ordered Hf₀.₅Zr₀.₅O₂ [Cmmm], Pd atom occupying a Zr lattice site by DD-RSH-CAM (remark: a charge may not be stable) => zero-phonon line energy E_ZPL for capture of an electron by the defect with charge -1 3.79 eV, lattice reorganization energy λ (e⁻ capture, initial q = -1) 1.48 eV, average vibrational quantum for electron capture by a centre of charge -1 76 meV, S (Huang–Rhys, lower bound) for e⁻ capture at q = -1 19.5, classical barrier for nonradiative electron capture in the -1 charge state 0.90 eV, emission peak energy for radiative electron capture in charge state -1 2.31 eV
tetragonal BaTiO3 [P4mm], Au on Ti's site by r2SCAN with HSE06 band edges (remark: the perfect host is probably unstable at 0 K) => zero-phonon line energy E_ZPL for capture of an electron by the defect with charge +1 1.90 eV, lattice reorganization energy λ (e⁻ capture, initial q = +1) 1.21 eV, average vibrational quantum for electron capture by a centre of charge +1 66 meV, S (Huang–Rhys, lower bound) for e⁻ capture at q = +1 18.1, classical barrier for nonradiative electron capture in the +1 charge state 0.10 eV
ordered Mg₀.₁₂₅Zn₀.₈₇₅Se [F4̄3m], Ti atom occupying a Zn lattice site, chemically ordered alloy, 4b site, 4 Se neighbors, mean bond length 2.47 Å by DD-RSH-CAM (remark: this method missed its lab check on levels) => E_ZPL (hole capture, initial charge 0) 1.61 eV, lattice relaxation energy for hole capture by the 0 charge state 0.36 eV, mean phonon energy of the q → q + 1 hole-capture transition with q = 0 26 meV, lower limit of the Huang-Rhys parameter for hole capture at q = 0 14.0, classical nonradiative hole-trapping barrier (defect charge 0 before capture) 1.10 eV, luminescence peak if a centre of charge 0 captures a hole radiatively 1.26 eV
zircon-type O₄SiZr, Pd atom occupying a Zr lattice site by DD-RSH-CAM => zero-phonon line energy E_ZPL for capture of an electron by the defect with charge -1 4.86 eV, lattice reorganization energy λ (e⁻ capture, initial q = -1) 1.47 eV, average vibrational quantum for electron capture by a centre of charge -1 84 meV, S (Huang–Rhys, lower bound) for e⁻ capture at q = -1 17.6, classical barrier for nonradiative electron capture in the -1 charge state 1.95 eV, emission peak energy for radiative electron capture in charge state -1 3.39 eV
orthorhombic Sb₂Se₃ [Pnma], B atom occupying a Se lattice site, at the 4c position, 5 × Sb at ⟨d⟩ = 3.00 Å by r2SCAN+rVV10 with HSE06 band edges => E_ZPL (hole capture, initial charge -1) 0.72 eV, lattice relaxation energy for hole capture by the -1 charge state 0.36 eV, mean phonon energy of the q → q + 1 hole-capture transition with q = -1 13 meV, lower limit of the Huang-Rhys parameter for hole capture at q = -1 26.7, classical nonradiative hole-trapping barrier (defect charge -1 before capture) 0.09 eV, emission FWHM at 300 K for hole capture in charge state -1 0.32 eV
ordered Ga₀.₂₅Al₀.₇₅P [P4̄3m], Nb atom occupying a Ga lattice site, ordered alloy by r2SCAN with HSE06 band edges => zero-phonon line energy E_ZPL for capture of an electron by the defect with charge +1 1.32 eV, lattice reorganization energy λ (e⁻ capture, initial q = +1) 0.14 eV, average vibrational quantum for electron capture by a centre of charge +1 45 meV, S (Huang–Rhys, lower bound) for e⁻ capture at q = +1 3.1, classical barrier for nonradiative electron capture in the +1 charge state 2.45 eV, emission FWHM at 300 K for electron capture in charge state +1 0.22 eV
InAlP2 [P-4m2], Fe on Al's site by r2SCAN with HSE06 band edges (remark: this method missed its lab check on levels) => zero-phonon line energy E_ZPL for capture of an electron by the defect with charge 0 1.15 eV, lattice reorganization energy λ (e⁻ capture, initial q = 0) 0.14 eV, average vibrational quantum for electron capture by a centre of charge 0 35 meV, S (Huang–Rhys, lower bound) for e⁻ capture at q = 0 4.1, classical barrier for nonradiative electron capture in the 0 charge state 1.77 eV, emission FWHM at 300 K for electron capture in charge state 0 0.22 eV
ordered AlSb₀.₇₅As₀.₂₅ [P4̄3m], N at an interstitial site, ordered alloy by HSE06 (remark: a lower state may be missing; this method missed its lab check on levels) => E_ZPL (hole capture, initial charge -1) 0.90 eV, lattice relaxation energy for hole capture by the -1 charge state 0.26 eV, mean phonon energy of the q → q + 1 hole-capture transition with q = -1 38 meV, classical nonradiative hole-trapping barrier (defect charge -1 before capture) 0.40 eV, luminescence peak if a centre of charge -1 captures a hole radiatively 0.64 eV, emission FWHM at 300 K for hole capture in charge state -1 0.29 eV